DFT results

We ran DFT (r2SCAN) on Zr2InSn3 (space group C2) and found that its magnetic moment is 0.00 μB per atom.
When MnFe3AuN4 (space group Cm) is calculated with DFT (r2SCAN), the magnetic moment is 0.00 μB per atom.
We ran r2SCAN+rVV10 on Ta2Te3S (space group P-3m1) (remark: the magnetic order is undecided) and found that its magnetic moment is 0.25 μB per atom.
When Sr8MgAl3Nb4O24 (space group Pm-3m) is calculated with DFT (r2SCAN), the magnetic moment is 0.00 μB per atom.
We ran DFT (r2SCAN) on PdIn (space group P2_13) and found that its magnetic moment is 0.00 μB per atom.
We ran revTPSS on Pd3Ag3Zn2Al4 (space group P-3m1) and found that its magnetic moment is 0.00 μB per atom.
We ran DFT (r2SCAN) on Mn2Co8Ir10B (space group R-3m) and found that its magnetic moment is 0.00 μB per atom.
When CdAsP (space group I2_12_12_1) is calculated with DFT (r2SCAN), the magnetic moment is 0.00 μB per atom.
We ran DFT (r2SCAN) on SrHf(BO3)2 (space group R-3) and found that its magnetic moment is 0.00 μB per atom.
We ran DFT (r2SCAN) on Zr4Fe6CoAl (space group P-3m1) and found that its magnetic moment is 0.00 μB per atom.
When NiPdAs4 (space group P2_1/c) is calculated with r2SCAN+rVV10, the magnetic moment is 0.00 μB per atom.
We ran r2SCAN+rVV10 on AgI (space group F-43m) and found that its magnetic moment is 0.00 μB per atom.
When CaBi4O9 (space group P-3) is calculated with r2SCAN+rVV10, the magnetic moment is 0.00 μB per atom.
When W4Sb3As3Te2Se6 (space group P3) is calculated with r2SCAN+rVV10, the magnetic moment is 0.00 μB per atom.
When Ho7FeI12 (space group R-3) is calculated with r2SCAN+rVV10 (remark: 4f moments left out; the magnetic order is undecided), the magnetic moment is 0.05 μB per atom.
When In3GaO6 (space group Pnma) is calculated with DFT (r2SCAN), the magnetic moment is 0.00 μB per atom.
When Mg13AlTe7Se7 (space group R3) is calculated with HSEsol, the magnetic moment is 0.00 μB per atom.
When Ti2RuSn (space group F-43m) is calculated with DFT (r2SCAN), the magnetic moment is 0.50 μB per atom.
We ran DFT (r2SCAN) on Hf8Zr8C12F9 (space group R3) and found that its magnetic moment is 0.00 μB per atom.
We ran DFT (r2SCAN) on aragonite CaCO3 and found that its magnetic moment is 0.00 μB per atom.
We ran DFT (r2SCAN) on Zn3(AsO4)2 (space group P2_1/c) and found that its magnetic moment is 0.00 μB per atom.
We ran DFT (r2SCAN) on La2YScO6 (space group P2_1/c) and found that its magnetic moment is 0.00 μB per atom.
We ran DFT (r2SCAN) on Ba2Cu5Si2 (space group C2/m) and found that its magnetic moment is 0.00 μB per atom.
When Cu2GaAlSe2S2 (space group C2) is calculated with DFT (r2SCAN), the magnetic moment is 0.00 μB per atom.
We ran DFT (r2SCAN) on Hf3Nb2Sb3 (space group P4/mmm) and found that its magnetic moment is 0.00 μB per atom.
We ran DFT (r2SCAN) on ThCoC (space group P42/mmc) and found that its magnetic moment is 0.00 μB per atom.
We ran DFT (PBEsol) on ScMo3 (space group P4/nmm) and found that its magnetic moment is 0.00 μB per atom.
We ran DFT (r2SCAN) on MgTiN2 (space group P4/mmm) and found that its magnetic moment is 0.00 μB per atom.
We ran r2SCAN+rVV10 on CaMgTeSe (space group P2_1/m) and found that its magnetic moment is 0.00 μB per atom.
We ran r2SCAN+rVV10 on Ti2HSe (space group P4/nmm) and found that its magnetic moment is 0.00 μB per atom.
We ran r2SCAN+rVV10 on Cd2In8SnSe3S13 (space group R3m) and found that its magnetic moment is 0.00 μB per atom.
We ran r2SCAN+rVV10 on Cs2Nb3Sb3 (space group P-6m2) (remark: the magnetic order is undecided) and found that its magnetic moment is 0.00 μB per atom.